Computed values

Within DFT (PBEsol), In2GaPSb2 [I-4m2] is found to have an elastic constant C44 of 34.45 GPa, a Poisson's ratio (Hill average) of 0.281, a Vickers hardness (empirical estimate) of 4.038 GPa, a longitudinal speed of sound in a polycrystal of 4.028 km/s, a transverse speed of sound in a polycrystal of 2.224 km/s and an elastic Debye temperature of 239.1 K.